Calculated properties

When NpMgO4 (#65) is calculated with DFT-r2SCAN, the net magnetic moment is 0.00 μB per atom.
We ran DFT-r2SCAN on PdZr3Sb7 (#62) and found that its electrons per atom (filled shells, Zr 4d) is 3.2, its band centre from the Fermi level (filled shells, Zr 4d) is -2.30 eV, its electrons per atom (filled shells, Pd 4d) is 9.3, its band centre from the Fermi level (filled shells, Pd 4d) is -3.81 eV, its electrons per atom (filled shells, Sb 5s) is 1.6 and its band centre from the Fermi level (filled shells, Sb 5s) is -9.53 eV.
We ran r2SCAN+rVV10 on CeSiI (P-3m1) and found that its states at the Fermi level per eV per atom of its element (Ce 5d) is 0.31, its states at the Fermi level per eV per atom of its element (Ce 4f) is 0.56, its states at the Fermi level per eV per atom of its element (Si 3p) is 0.16 and its states at the Fermi level per eV per atom of its element (I 5p) is 0.035.
We ran DFT-r2SCAN on PtLaCa (#123) and found that its colour CIELAB (L*) is 83, its colour CIELAB (a*) is -9, its colour CIELAB (b*) is 25 and its colour CIELAB (C*) is 26.
We ran DFT-r2SCAN on Zn6VTi (#123) and found that its volume is 14.3 Å³ per atom.
When MnNi6Rh5 (Immm) is calculated with DFT-r2SCAN, the nearest neighbours (Ni–Rh) is 2.58 Å and the nearest neighbours (Mn–Ni) is 2.59 Å.
When In2ThSnTe4 (P2/m) is calculated with r2SCAN+rVV10, the nearest neighbours (Th–Te) is 3.11 Å, the nearest neighbours (Sn–Te) is 3.19 Å and the nearest neighbours (In–Te) is 3.33 Å.
When Sn3Mg6Sr2 (#189) is calculated with DFT-r2SCAN, the nearest neighbours (Mg–Sn) is 2.84 Å and the nearest neighbours (Sr–Sn) is 3.61 Å.
We ran DFT-HSE06 on Mn2NiO6 (#12) and found that its calculated least direct gap is 2.92 eV.
We ran DFT-r2SCAN on Al8Sc3Y (#160) and found that its mean Bader charge (Y) is 1.37 e, its mean Bader charge (Sc) is 1.36 e and its mean Bader charge (Al) is -0.68 e.
When Ca13Sr3 (#38) is calculated with DFT-r2SCAN, the shear modulus is 8.4 GPa, the Young's modulus is 21.6 GPa, the Poisson ratio is 0.28, the density is 1.79 g/cm³, the hydrostatic bulk modulus is 16.4 GPa and the universal anisotropy index is 3.8.
We ran r2SCAN+rVV10 on C8H6AgNO2 (#14) and found that its electron density of states mass is 7.3 m_e, its effective density of conduction states at 300 K is 5e+20 per cm³, its distance to the next conduction band is 0.00 eV, its hole mass is 7.5 m_e, its hole density of states mass is 7.2 m_e and its effective density of valence states at 300 K is 4.9e+20 per cm³.
When SnLiCsBr6 (#149) is calculated with r2SCAN+rVV10, the hole mass (in the ab plane) is 2.9 m_e.
When NpCrCsS4 (#2) is calculated with DFT-HSE06, the calculated least direct gap is 1.19 eV.
When BiAcCa2O6 (#146) is calculated with DFT-r2SCAN, the field gradient Vzz (Bi) is 1.76 ×10²¹ V/m², the field gradient's asymmetry (Bi) is 0.00, the quadrupole coupling size (Bi) is 18.0 MHz, the highest NQR line (Bi) is 3.00 MHz, the field gradient Vzz (Ac) is 23.6 ×10²¹ V/m² and the field gradient's asymmetry (Ac) is 0.00.
We ran r2SCAN+rVV10 on Bi2GeTe4 (#166) and found that its bulk modulus is 32 GPa.